{"formula": "Sb2S2Te", "sg": "R3m", "case": "sheet, 3 layers", "xc": "PBEsol+D3(BJ)", "remark": "doubtful", "work function [eV]": 3.96}
{"formula": "SrTl₂O₂", "sg": "No. 166", "case": "two-dimensional structure, N = 2 layers", "xc": "HISS", "calculated band gap [eV]": 2.95}
{"formula": "Cs₂SeS₂", "sg": "No. 36", "case": "arsenic dopant on a sulfur site, substitution level 1/12", "xc": "HSE06", "lattice constant a [Å]": 7.938, "lattice constant b [Å]": 11.21, "lattice constant c [Å]": 8.394, "mean distance from the doped site to its nearest neighbour [Å]": 2.307, "change in volume per atom [%]": 1.752}
{"formula": "Pb₃SnS₃Se", "sg": "No. 8", "case": "neutral lead vacancy (site 6 of 6), 48-atom simulation cell, with respect to the elemental phases", "xc": "OFR2", "remark": "doubtful: it includes the strain energy of another functional's geometry", "formation energy [eV]": 1.54}
{"formula": "ZrTi2Al5", "sg": "C2/m", "case": "neutral Al-on-Ti antisite, 32-atom cell", "xc": "GGA-PBEsol", "remark": "doubtful: it relaxed to a cell whose proportions differ from the given one's by over 8%", "density of states within about 0.4 eV of the Fermi level [states/eV per atom]": 0.479}
{"formula": "Ta₂Si", "sg": "No. 140", "case": "cobalt dopant on a tantalum site, substitution level 1/16", "xc": "r²SCAN", "density of states within about 0.4 eV of the Fermi level [states/eV per atom]": 0.557}
{"formula": "Pb₃SnS₄", "sg": "No. 11", "case": "neutral lead vacancy (site 3 of 3), 32-atom simulation cell, with respect to the elemental phases", "xc": "mBEEF", "remark": "doubtful: it includes the strain energy of another functional's geometry", "formation energy [eV]": 1.02}
{"formula": "YScTe₃", "sg": "No. 11", "case": "(010) surface plane, 4.2-Å-thick slab", "xc": "PET-OMAD-S (machine-learned potential)", "surface energy [J/m²]": 0.45}
{"formula": "Sc₆P₂S₃O", "sg": "No. 2", "case": "antimony dopant on a phosphorus site, substitution level 1/6", "xc": "GGA-PBEsol", "substitution energy [eV]": 2.39}
{"formula": "RuRh2Pd", "sg": "P4/mmm", "case": "(110) surface, 3.8 Å film", "xc": "r2SCAN+SOC", "surface energy [J/m²]": 2.52}
{"formula": "RuPt₂Al₄", "sg": "No. 166", "case": "(101̄1) surface plane, 10.8-Å-thick slab", "xc": "MS-PBEl", "work function [eV]": 4.35}
{"formula": "LaLuTa₂N₄O₂", "sg": "No. 42", "xc": "r²SCAN", "onset of strong absorption (10 per μm) [eV]": 2.075, "reflectance at 589 nm [%]": 32.71, "refractive index at 589 nm": 3.597, "extinction coefficient at 589 nm": 0.501, "refractive index at 193 nm": 2.201, "extinction coefficient at 193 nm": 1.277}
{"formula": "MgHfTi₂C", "sg": "No. 123", "case": "neutral hafnium vacancy, 30-atom simulation cell, with respect to the elemental phases", "xc": "SCAN", "remark": "doubtful: it includes the strain energy of another functional's geometry", "formation energy [eV]": 3.69}
{"formula": "ZrRuSi", "sg": "No. 9", "xc": "rMS-RPBEl", "density of states within about 0.4 eV of the Fermi level [states/eV per atom]": 0.395}
{"formula": "K₂O₆ICl", "sg": "No. 6", "xc": "GGA-PBEsol", "elastic Debye temperature [K]": 229.5}
{"formula": "Pd₂Ni", "sg": "No. 12", "case": "(001) surface plane, 11.6-Å-thick slab", "xc": "HSE06", "work function [eV]": 4.53}